Simulation summary

compound	case	theory	Voronoi spin population of the atom [electrons]
diamond (carbon)	pair made of substitutional Mg and an interstitial H atom, charge +1, spin 1, about C3v symmetry, nucleus: C with 4 C at 1.47 to 1.56 Å, 1.47 Å from the atom with the most spin, mean of 6 alike	r²SCAN on HSE06 geometries	0.009